DFT results

formula	theory	remark	ΦBn [eV]	ΦBp [eV]
tetragonal Nb5Se4(100) on top of cubic zinc selenide (110)	r2SCAN+rVV10 with HSE06 band edges	this method failed a lab check: a barrier's change between two metals on one substrate	0.464	1.88